DFT results

According to r2SCAN meta-GGA, an O atom (bonded to 2 Ga and 2 Zn; 2.83 Å from the defect) at interstitial H (charge -1; as H on metal; nearest metals Zn at 1.7 Å, Ga at 1.9 Å, Zn at 2.1 Å, Ga at 2.4 Å and Zn at 2.9 Å) in a-In–Ga–Zn–O with cation ratio In:Ga:Zn = 1:3:6 (remark: not checked against measurements; a learned potential made the glass; usually not the lowest form at this charge; without the cell's charged background, about 0.2 eV higher per unit of positive charge; with the core hole its sign may differ) has an initial-state O 1s core-level binding energy shift relative to the O average in the defect-free film of 0.69 eV and an initial-state O 1s core-level shift (CLS) from the same atom's binding energy in the pristine structure of -0.09 eV.

According to r2SCAN meta-GGA, an O atom (bonded to 2 In and 1 Zn; 2.72 Å from the defect) at interstitial H (charge -1; as a hydroxyl; nearest metals Zn at 2.5 Å, In at 2.6 Å, In at 2.9 Å, In at 2.9 Å and In at 3.0 Å) in amorphous indium-zinc oxide (5:1 In:Zn) (remark: not checked against measurements; a learned potential made the glass; it may ionize in a larger cell; metals trap two of the electrons, and in HSE06 such forms are almost never as stable as charge +1; without the cell's charged background, about 0.2 eV higher per unit of positive charge; with the core hole its sign may differ) has an initial-state O 1s core-level binding energy shift relative to the O average in the defect-free film of -0.70 eV and an initial-state O 1s core-level shift (CLS) from the same atom's binding energy in the pristine structure of -0.01 eV.

According to r2SCAN meta-GGA, an O atom (bonded to 2 In and 1 Ga; 3.68 Å from the defect) at an O vacancy holding one H (charge -1; as H on metal; the missing O was bonded to 4 In; nearest metals In at 1.9 Å, In at 1.9 Å, In at 2.2 Å, In at 2.7 Å and In at 3.9 Å) in amorphous In-Ga-Zn oxide (In:Ga:Zn = 4:1:1) (remark: not checked against measurements; a learned potential made the glass; it may ionize in a larger cell; metals trap two of the electrons, and in HSE06 such forms are almost never as stable as charge +1; without the cell's charged background, about 0.2 eV higher per unit of positive charge; with the core hole its sign may differ) has an initial-state O 1s core-level binding energy shift relative to the O average in the defect-free film of -0.20 eV and an initial-state O 1s core-level shift (CLS) from the same atom's binding energy in the pristine structure of -0.26 eV.

At the r2SCAN meta-GGA level, an O atom (bonded to 1 In, 2 Ga and 1 Zn; 3.29 Å from the defect) at an O vacancy (charge +2; the missing O was bonded to 2 In, 1 Ga and 1 Zn; nearest metals In at 2.3 Å, In at 2.5 Å, Ga at 2.5 Å, Zn at 2.5 Å and In at 3.3 Å) in a-In–Ga–Zn–O with cation ratio In:Ga:Zn = 1:2:1 (remark: not checked against measurements; a learned potential made the glass; without the cell's charged background, about 0.2 eV higher per unit of positive charge; with the core hole its sign may differ) shows an initial-state O 1s core-level binding energy shift relative to the O average in the defect-free film of 0.16 eV and an initial-state O 1s core-level shift (CLS) from the same atom's binding energy in the pristine structure of 0.07 eV.

According to r2SCAN meta-GGA, an O atom (bonded to 3 In; 3.42 Å from the defect) at an O vacancy holding one H (charge +1; as H on metal; the missing O was bonded to 3 In; nearest metals In at 2.2 Å, In at 2.5 Å, In at 2.6 Å, In at 2.8 Å and Ga at 3.0 Å) in amorphous In-Ga oxide (In:Ga = 3:1) (remark: not checked against measurements; a learned potential made the glass; without the cell's charged background, about 0.2 eV higher per unit of positive charge; with the core hole its sign may differ) has an initial-state O 1s core-level binding energy shift relative to the O average in the defect-free film of -0.19 eV and an initial-state O 1s core-level shift (CLS) from the same atom's binding energy in the pristine structure of 0.13 eV.

At the r2SCAN meta-GGA level, an O atom (bonded to 2 Ga and 1 Zn; 2.64 Å from the defect) at an O vacancy (charge 0; the missing O was bonded to 2 In and 1 Ga; nearest metals In at 1.6 Å, Ga at 1.7 Å, In at 2.2 Å, In at 3.1 Å and Zn at 3.5 Å) in a-In–Ga–Zn–O with cation ratio In:Ga:Zn = 3:1:1 (remark: not checked against measurements; a learned potential made the glass; with the core hole its sign may differ) shows an initial-state O 1s core-level binding energy shift relative to the O average in the defect-free film of 0.49 eV and an initial-state O 1s core-level shift (CLS) from the same atom's binding energy in the pristine structure of 0.19 eV.

According to r2SCAN meta-GGA, an O atom (bonded to 3 Ga; 2.65 Å from the defect) at an O vacancy with one H 3.0 Å away (charge -1; as H on metal; the missing O was bonded to 3 Ga; the metals nearest to the vacant site are Ga at 1.0 Å, Ga at 1.8 Å, Ga at 2.5 Å, Ga at 3.0 Å and Ga at 3.2 Å) in non-crystalline Ga$_{2}$O$_{3}$ (remark: not checked against measurements; a learned potential made the glass; metals trap two of the electrons; includes a lasting rearrangement of the glass; without the cell's charged background, about 0.2 eV higher per unit of positive charge; with the core hole its sign may differ) has an initial-state O 1s core-level binding energy shift relative to the O average in the defect-free film of -0.88 eV and an initial-state O 1s core-level shift (CLS) from the same atom's binding energy in the pristine structure of -0.28 eV.

At the r2SCAN meta-GGA level, an O atom (bonded to 1 Ga and 3 Zn; 3.07 Å from the defect) at an O vacancy holding one H (charge -1; as H on metal; the missing O was bonded to 4 Zn; nearest metals Zn at 1.7 Å, Zn at 2.0 Å, Zn at 2.3 Å, Zn at 2.7 Å and Zn at 3.3 Å) in amorphous gallium-zinc oxide (1:2 Ga:Zn) (remark: not checked against measurements; a learned potential made the glass; it may ionize in a larger cell; metals trap two of the electrons, and in HSE06 such forms are almost never as stable as charge +1; includes a lasting rearrangement of the glass; without the cell's charged background, about 0.2 eV higher per unit of positive charge; with the core hole its sign may differ) shows an initial-state O 1s core-level binding energy shift relative to the O average in the defect-free film of 0.08 eV and an initial-state O 1s core-level shift (CLS) from the same atom's binding energy in the pristine structure of -0.08 eV.

According to r2SCAN meta-GGA, an O atom (bonded to 2 In and 1 Zn; 2.77 Å from the defect) at an O vacancy (charge +2; the missing O was bonded to 3 In and 1 Zn; nearest metals In at 2.3 Å, Zn at 2.4 Å, In at 2.7 Å, In at 2.8 Å and In at 3.0 Å) in amorphous indium-zinc oxide (2:1 In:Zn) (remark: not checked against measurements; a learned potential made the glass; includes a lasting rearrangement of the glass; without the cell's charged background, about 0.2 eV higher per unit of positive charge; with the core hole its sign may differ) has an initial-state O 1s core-level binding energy shift relative to the O average in the defect-free film of 0.41 eV and an initial-state O 1s core-level shift (CLS) from the same atom's binding energy in the pristine structure of 0.24 eV.

At the r2SCAN meta-GGA level, an O atom (bonded to 1 In and 2 Ga; 3.54 Å from the defect) at an O vacancy holding one H (charge +1; as H on metal; the missing O was bonded to 1 In and 2 Ga; nearest metals Ga at 1.7 Å, In at 2.0 Å, Ga at 2.6 Å, Ga at 3.3 Å and In at 3.4 Å) in amorphous In-Ga oxide (In:Ga = 1:2) (remark: not checked against measurements; a learned potential made the glass; without the cell's charged background, about 0.2 eV higher per unit of positive charge; with the core hole its sign may differ) shows an initial-state O 1s core-level binding energy shift relative to the O average in the defect-free film of 0.57 eV and an initial-state O 1s core-level shift (CLS) from the same atom's binding energy in the pristine structure of 0.01 eV.

At the r2SCAN meta-GGA level, an O atom (bonded to 2 Ga and 2 Zn; 2.64 Å from the defect) at interstitial H (charge -1; as H on metal; nearest metals Zn at 1.6 Å, Ga at 1.9 Å, Ga at 2.7 Å, Zn at 2.7 Å and Zn at 3.6 Å) in a-In–Ga–Zn–O with cation ratio In:Ga:Zn = 1:3:2 (remark: not checked against measurements; a learned potential made the glass; usually not the lowest form at this charge; without the cell's charged background, about 0.2 eV higher per unit of positive charge; with the core hole its sign may differ) shows an initial-state O 1s core-level binding energy shift relative to the O average in the defect-free film of 0.39 eV and an initial-state O 1s core-level shift (CLS) from the same atom's binding energy in the pristine structure of -0.59 eV.

At the r2SCAN meta-GGA level, an O atom (bonded to 1 In and 3 Zn; 3.09 Å from the defect) at two interstitial H from a split H2 (charge 0; as one H on metal and a hydroxyl; the metals nearest to either H are Zn at 1.6 Å, Zn at 1.7 Å, Zn at 2.5 Å, Zn at 2.5 Å and In at 2.7 Å) in amorphous indium-zinc oxide (1:3 In:Zn) (remark: not checked against measurements; a learned potential made the glass; includes a lasting rearrangement of the glass; with the core hole its sign may differ) shows an initial-state O 1s core-level binding energy shift relative to the O average in the defect-free film of -0.07 eV and an initial-state O 1s core-level shift (CLS) from the same atom's binding energy in the pristine structure of 0.17 eV.

According to r2SCAN meta-GGA, an O atom (bonded to 1 In and 3 Zn; 3.07 Å from the defect) at an O vacancy (charge 0; the missing O was bonded to 2 In and 2 Zn; nearest metals In at 1.7 Å, Zn at 1.9 Å, Zn at 2.1 Å, In at 2.9 Å and Zn at 3.2 Å) in amorphous indium-zinc oxide (1:5 In:Zn) (remark: not checked against measurements; a learned potential made the glass; it may ionize in a larger cell; with the core hole its sign may differ) has an initial-state O 1s core-level binding energy shift relative to the O average in the defect-free film of -0.08 eV and an initial-state O 1s core-level shift (CLS) from the same atom's binding energy in the pristine structure of -0.10 eV.

According to r2SCAN meta-GGA, an O atom (bonded to 2 In, 1 Ga and 1 Zn; to 2 In, 1 Ga and 2 Zn without the defect; 3.17 Å from the defect) at interstitial H (charge -1; as a hydroxyl; nearest metals Zn at 2.5 Å, Ga at 2.7 Å, Zn at 2.7 Å, In at 2.9 Å and In at 2.9 Å) in a-In–Ga–Zn–O with cation ratio In:Ga:Zn = 2:1:3 (remark: not checked against measurements; a learned potential made the glass; it may ionize in a larger cell; metals trap two of the electrons, and in HSE06 such forms are almost never as stable as charge +1; includes a lasting rearrangement of the glass; without the cell's charged background, about 0.2 eV higher per unit of positive charge; with the core hole its sign may differ) has an initial-state O 1s core-level binding energy shift relative to the O average in the defect-free film of 0.06 eV and an initial-state O 1s core-level shift (CLS) from the same atom's binding energy in the pristine structure of -0.07 eV.

At the r2SCAN meta-GGA level, an O atom (bonded to 1 In and 3 Zn; 2.79 Å from the defect) at an O vacancy (charge +2; the missing O was bonded to 2 In and 2 Zn; nearest metals Zn at 2.1 Å, Zn at 2.2 Å, In at 2.3 Å, In at 2.8 Å and In at 3.3 Å) in amorphous In-Zn oxide (In:Zn = 1:1) (remark: not checked against measurements; a learned potential made the glass; without the cell's charged background, about 0.2 eV higher per unit of positive charge; with the core hole its sign may differ) shows an initial-state O 1s core-level binding energy shift relative to the O average in the defect-free film of 0.57 eV and an initial-state O 1s core-level shift (CLS) from the same atom's binding energy in the pristine structure of 0.44 eV.

At the r2SCAN meta-GGA level, an O atom (bonded to 1 Ga and 2 Zn; 1.50 Å from the defect) at interstitial H (charge -1; as a hydroxyl; nearest metals Zn at 2.5 Å, Zn at 2.5 Å, Zn at 2.6 Å, Zn at 2.6 Å and Zn at 2.9 Å) in amorphous Ga-Zn oxide (Ga:Zn = 1:5) (remark: not checked against measurements; a learned potential made the glass; it may ionize in a larger cell; metals trap two of the electrons, and in HSE06 such forms are almost never as stable as charge +1; includes a lasting rearrangement of the glass; without the cell's charged background, about 0.2 eV higher per unit of positive charge; with the core hole its sign may differ) shows an initial-state O 1s core-level binding energy shift relative to the O average in the defect-free film of 0.02 eV and an initial-state O 1s core-level shift (CLS) from the same atom's binding energy in the pristine structure of 0.27 eV.